First-principles data

With LAK on r²SCAN geometries, we obtain for Ge-doped ZnO (P63mc, 2.08% of Zn sites substituted, 8.8×10²⁰ cm⁻³) (periodic impurity array (q = 0), undoped r2SCAN latt. params., site sym. 3m, w/o SOC) (remark: not checked against measurements) an E_F − E_C (undoped host with the same number of electrons in jellium) of 1.442 eV.
Calculations on InGaZnO4 (R3m) with Ge on 11.1% of the Zn sites (1.4×10²¹ cm⁻³) (crystal with Ga and Zn in separate layers, periodic array of neutral dopants, at the undoped r2SCAN lattice, site symmetry m, no spin-orbit coupling) with LAK on r²SCAN geometries (remark: not checked against measurements) yield an E_F − E_C (undoped host with the same number of electrons in jellium) of 1.855 eV.
With HSE06 on r²SCAN geometries, we obtain for cubic SrTiO3 (Pm-3m) with F on 4.17% of the O sites (2.1×10²¹ cm⁻³) (periodic array of neutral dopants, at the undoped r2SCAN lattice, no spin-orbit coupling) (remark: not checked against measurements; forms that distort the whole host were lower) an E_F − E_C (undoped host with the same number of electrons in jellium) of 0.262 eV.
With HSE06 on r²SCAN geometries, we obtain for BP (F-43m) with S on 3.12% of the P sites (1.3×10²¹ cm⁻³) (periodic array of neutral dopants, at the undoped r2SCAN lattice, no spin-orbit coupling) (remark: not checked against measurements) an ε_F − ε_c of 0.294 eV.
Calculations on Re-doped In2O3 (Ia-3, 9.5×10²⁰ cm⁻³, 3.12% of In sites substituted) (ordered neutral dopants, site CN = 6 (O neighbors), undoped-host lattice (r2SCAN), site sym. -3, w/o SOC) with HSE06 on r²SCAN geometries (remark: not checked against measurements) yield a penetration of the Fermi level into the rigid conduction band of the undoped host filled with as many electrons of 1.201 eV and a g(E_F) of the undoped host in the rigid-band model at equal electron concentration of 1.5e+21 per eV per cm³.
Calculations on S_P-doped InAlP2 (P-4m2) at 3.12% site fraction, 6.8×10²⁰ S/cm³ (ordered alloy phase, periodic dopants in the neutral charge state, undoped r2SCAN lattice vectors, spin-orbit effects omitted) with HSE06 on r²SCAN geometries (remark: not checked against measurements) yield a penetration of the Fermi level into the rigid conduction band of the undoped host filled with as many electrons of 0.297 eV and a g(E_F) of the undoped host in the rigid-band model at equal electron concentration of 4.6e+21 per eV per cm³.
With DFT (r2SCAN), we obtain for ZnO:Ge (P63mc, [Ge] = 1.2×10²¹ cm⁻³, 2.78% of Zn sites) (periodic impurity array (q = 0), undoped r2SCAN latt. params., site sym. 3m, w/o SOC) (remark: not checked against measurements; another form is close in energy, and other methods may prefer it) an E_F − E_C (undoped host with the same number of electrons in jellium) of 1.691 eV.
With HSE06 on r²SCAN geometries, we obtain for Se-doped InN (P63mc, 2.78% of N sites substituted, 8.9×10²⁰ cm⁻³) (periodically doped with neutral impurities, r2SCAN cell parameters from before doping, excluding SOC) (remark: not checked against measurements) an E_F − E_C (undoped host with the same number of electrons in jellium) of 1.596 eV.
Calculations on InSb (F-43m) at a substitutional Se doping level of 9.0×10²⁰ cm⁻³ (Sb-site dopant fraction x = 6.25%) (neutral dopants in a periodic supercell, lattice constants fixed at the undoped r2SCAN+rVV10 values, without SOC) with HSE06 on r²SCAN geometries (remark: not checked against measurements; the Fermi level is uncertain; the sampled k-points may miss some valleys) yield an ε_F − ε_c of 1.198 eV.
Calculations on α-Ga2O3 (R-3c) with F on 2.08% of the O sites (1.3×10²¹ cm⁻³) (periodic array of neutral dopants, at the undoped r2SCAN lattice, no spin-orbit coupling) with DFT (r2SCAN) (remark: not checked against measurements) yield an E_F − E_C (undoped host with the same number of electrons in jellium) of 1.284 eV.
Calculations on crystalline InGaZnO4 (R3m) containing 4.9×10²⁰ cm⁻³ of substitutional Ta on 4% of the Ga positions (host crystal with unmixed Ga and Zn layers at its undoped r2SCAN lattice constants, regularly spaced neutral dopants, without spin-orbit effects) with LAK on r²SCAN geometries (remark: not checked against measurements) yield an E_F − E_C (undoped host with the same number of electrons in jellium) of 1.109 eV.
Calculations on HfS2 (P-3m1) with Br on 1.04% of the S sites (3.1×10²⁰ cm⁻³) (bulk layered crystal, periodic array of neutral dopants, at the undoped r2SCAN+rVV10 lattice, no spin-orbit coupling) with r²SCAN on r²SCAN+rVV10 geometries (remark: not checked against measurements) yield an E_F − E_C (undoped host with the same number of electrons in jellium) of 0.075 eV.
With DFT (r2SCAN), we obtain for Mo-doped MgZnO2 (Pmc2₁) with 3.12% of the Mg sites replaced by Mo (6.6×10²⁰ cm⁻³) (ordered alloy, periodic array of neutral dopants, at the undoped r2SCAN lattice, site symmetry 1, no spin-orbit coupling) (remark: not checked against measurements; another form is close in energy, and other methods may prefer it) a penetration of the Fermi level into the rigid conduction band of the undoped host filled with as many electrons of 0.752 eV and a g(E_F) of the undoped host in the rigid-band model at equal electron concentration of 1.6e+21 per eV per cm³.
With LAK on r²SCAN geometries, we obtain for substitutionally Sb-doped Zn2SnO4 (P4122) (25% of Sn sites, 3.1×10²¹ cm⁻³) (periodically doped with neutral impurities, r2SCAN cell parameters from before doping, excluding SOC) (remark: not checked against measurements) a penetration of the Fermi level into the rigid conduction band of the undoped host filled with as many electrons of 1.902 eV and a g(E_F) of the undoped host in the rigid-band model at equal electron concentration of 3.5e+21 per eV per cm³.
Calculations on hexagonal wurtzite CdS (P6₃mc) containing 5.5×10²⁰ I per cm³ on S sites, 2.78% of them (neutral dopants in a periodic supercell, lattice constants fixed at the undoped r2SCAN+rVV10 values, without SOC) with HSE06 on r²SCAN geometries (remark: not checked against measurements) yield an E_F − E_C (undoped host with the same number of electrons in jellium) of 0.972 eV.
With HSE06 on r²SCAN geometries, we obtain for 3C-SiC (F-43m) containing 1.5×10²¹ cm⁻³ of substitutional Se_Si (3.12% of the Si sublattice) (periodic impurity array (q = 0), undoped r2SCAN latt. params., site sym. -43m, w/o SOC) (remark: not checked against measurements; another form is close in energy, and other methods may prefer it; the Fermi level is uncertain) an ε_F − ε_c of 0.898 eV.